Simulation summary

r²SCAN gives Sc2Ag (I4/mmm) an electronic DOS in a window of about ±0.2 eV centered on the Fermi energy of 1.708 states/eV per atom and a Fermi-surface average of vF of 2.231 10⁵ m/s.
PET-OMat-S (machine-learned potential) predicts that ordered PbS0.625Se0.375 (C2/m) (ordered C2/m structure with 46% unlike-atom pairs) has a frequency of the lowest Γ-point optical mode (negative values denote imaginary frequencies) of 25.75 cm^-1.
N12-SX predicts that PbBi2Te2Se2 (P2/m) has a calculated smallest valence-to-conduction band gap at the same k-point of 0.850 eV.
HSE06 gives ordered HgS0.125Se0.875 (P3m1) (in the unit cell of Cd8SSe7) a calculated energy band gap of 0.00 eV.